Calculated properties

1. Sr2La14Cu5Zn3O32 (space group Pm, #6): DFT (r2SCAN) Cu–O nearest-neighbor distance 1.89 Å, Zn–O nearest-neighbor distance 1.93 Å, La–O nearest-neighbor distance 2.24 Å, Sr–O nearest-neighbor distance 2.42 Å